DFT results

At the DFT-PBE level, Pr₄CoCd (F4̄3m) shows an E_form of -0.17 eV atom⁻¹.
According to DFT-r2SCAN, Ba₂TiRuO₆ (Fm3̄m) has an E_form of -2.77 eV atom⁻¹.